First-principles data

## B1 silver monochloride
DFT-LDA results
lattice constant a: 5.355 Å
density: 6.201 g/cm³
mean distance to the nearest neighbour: 2.677 Å
shortest distance from Cl to its first shell of neighbours: 2.677 Å
longest distance from Cl to its first shell of neighbours: 2.677 Å
measured: a = 5.54 Å, density = 5.5 g/cm³ (specific gravity)

## CoFe (R-3m, rhombohedral)
DFT (PBEsol) results
lattice constant a: 2.481 Å
lattice constant c: 12.10 Å
density: 8.866 g/cm³
mean distance to the nearest neighbour: 2.473 Å
measured: CoFe (wairauite, Pm-3m): density = 8.23 g/cm³ (calculated from X-ray cell)

## Ge4SSe2Te (Pm), +3% uniaxial strain along [001]
DFT (PBEsol) results
calculated smallest direct gap: 0.589 eV

## Ge2SbGaS5 (P3m1)
HSE06 hybrid DFT results
calculated smallest direct gap: 0.822 eV

## Br6Cs2PbSn (P4/mmm, tetragonal), +1.2% uniaxial strain along [100]
PBE0 results
calculated smallest direct gap: 2.444 eV

## MgGeSi2O6 (R3)
rev-vdW-DF2 results
hole mass (harmonic mean over directions): 1.276 m_e

## hcp elemental thallium, -1% biaxial strain in the (0001) plane
DFT (PBE) results
remark: doubtful
energy relative to the unstrained cell: 1.004 meV/atom

## ordered Ge0.75Sn0.25 (C2/m, monoclinic)
DFT (PBEsol) results
density of states within about 0.2 eV of the Fermi level: 0.099 states/eV per atom